Computed values

| Compound | Symmetry | Case | Functional | Result |
|---|---|---|---|---|
| (010)-oriented CdSbO2Cl surface | P21/m | 8.0 Å film | DFT-HSE06 | theoretical minimum direct band gap 3.471 eV |
| intermetallic ScNiAl | P31m | neutral Ni monovacancy (V_Ni) (9-fold site), 27-atom cell | DFT-PBEsol | DOS within ~0.4 eV of EF 0.710 states/eV per atom |
| intermetallic Pd2NiAu3Sn6 | C2/m | - | DFT-r2SCAN | atomic volume 20.7 Å³ per atom |
| Ni3AsS | - | (010) film, about 13 Å thick (on the ordered crystal's own axes), with Se for the outermost S | DFT-r2SCAN | theoretical energy band gap 0.00 eV |